Compound & System & Method & Remark & Result \\
\hline
amorphous HfO2 with 6.7 F per nm² & Cl atom (bonded to Mo; one of 2 alike) of intact adsorbed MoO2Cl2, coverage 0.84 per nm² & PBEsol ΔSCF on r²SCAN+rVV10 geometries & not checked against measurements; one small patch, and a learned potential made the glass; the surface is metastable, as it has a lower form; at best metastable, as a reacted form is lower; less sure, as electrons probably drifted into a level that the hole pulls down & Cl 2p3/2 BE shift (reference: Cl attached to Mo in MoO$_{2}$Cl$_{2}$ vapor) -0.68 eV \\
hydroxylated monoclinic ZrO2(-111), with 4.5 bridging OH per nm² & Cl atom (bonded to Mo, and to Zr of the surface; one of 2 alike) of intact adsorbed MoOCl4, coverage 0.75 per nm² & HSE06 ΔSCF on r²SCAN+rVV10 geometries & not checked against measurements; a bond of the surface opens & Cl 2p3/2 BE shift (reference: Cl attached to Mo in MoOCl$_{4}$ vapor) -2.71 eV \\